Calculated properties

r2SCAN predicts that Ta2Ni2GeSi(110) in Pmc21, no. 26 (t_film = 9.8 Å) has a surface energy of 2.70 J/m2.

PBEsol gives La9CoNi2Bi3 in P-3m1, no. 164 a cell volume per atom of 29.8 Å³/atom.

PBEsol gives indium substituting for zirconium in Zr4Co7Ge6 in Im-3m, no. 229 (1 out of 8) a ΔE_sub of 2.80 eV.

r2SCAN gives Ga substituting for Zn (site 1 of 2) in Cd3ZnS4 in P3m1 (1 in 6) a calculated largest energy gap near the Fermi level of 1.327 eV and a calculated HOMO-LUMO gap of 0.000 eV.

r²SCAN+rVV10 predicts that silicon substituting for aluminum in antiperovskite Co3AlC (25% Si doping) has a DOS within ~0.4 eV of E_F of 0.663 states/eV per atom.

r2SCAN predicts that Ba2PtCu in R3m has an E_form of -0.49 eV atom⁻¹.

HSE06 predicts that La6Co2Pd(11-20) in P-31m, no. 162 (t_film = 10.4 Å) has an electron work function of 2.62 eV.

r²SCAN+D4 gives Bi4SeS3Cl4 in Pm, no. 6 a hole eff. mass (directional harmonic avg.) of 0.950 m_0.

PBEsol predicts that a (010) slab of Zr2PtGe (about 8 Å thick, orientation given in the ordered crystal's axes, with silver in place of the outermost platinum) has an electron work function of 3.80 eV.

r²SCAN+rVV10 predicts that nickel substituting for cobalt (site 2 of 2) in Co3Cu4 in R-3m, no. 166 (8.33% Ni doping) has a DOS within ~0.4 eV of E_F of 0.576 states/eV per atom, a spin polarization near the Fermi level of -48.08 %, a net spin magnetization integrated over the cell of 20.17 μB and a maximum atom-resolved spin moment of 1.944 μB.

PBEsol gives D019 MoIr3(10-10) (t_film = 9.5 Å) a DOS within ~0.2 eV of E_F of 0.652 states/eV per atom.

HSE06 gives MgSc3Ir2(110) in P4/mmm, no. 123 (t_film = 4.4 Å) a DOS within ~0.2 eV of E_F of 0.713 states/eV per atom.

r2SCAN gives MoFe2Pt3(110) in P4/mmm, no. 123 (t_film = 3.8 Å) (remark: doubtful) a DOS within ~0.2 eV of E_F of 0.807 states/eV per atom.

r2SCAN predicts that Ba2MgAl2As4 in C2/m has a calculated minimum direct energy gap of 0.906 eV.

r²SCAN+D3(BJ)-ATM predicts that a neutral oxygen interstitial defect in LaCu2Zn10 in P-1, no. 2 (supercell size: 26 atoms, reference: pure elements) has an E_f of -2.51 eV.

rev-vdW-DF2 predicts that CuIn2AsS2(100) in I-4m2, no. 119 (t_film = 8.1 Å) (remark: doubtful: it includes the strain energy of another functional's geometry) has a surface energy of 0.54 J/m2.